* BePS3, sheet: DFT-HSE06 E_vac − E_VBM 6.66 eV
* MoSeTe, sheet, +1.5% biaxial strain in its plane: LAK (remark: doubtful) E_vac − E_VBM 5.70 eV
* PbSnCl₄, 2D form, +2% uniaxial strain along the shortest lattice vector: DFT-r2SCAN E_vac − E_VBM 7.01 eV
* Sn₃S₂Se₄, 2D form: optB88-vdW (remark: doubtful) E_vac − E_VBM 6.23 eV